r2SCAN on HSE06 geometries predicts that the B self-interstitial in BN (F-43m) (charge state +2, total spin 1/2, approximate point group C3v) (remark: this charge is never the stable one) has a summed spin population Σρ(B) of 0.75 electrons and a summed spin population Σρ(N) of 0.25 electrons.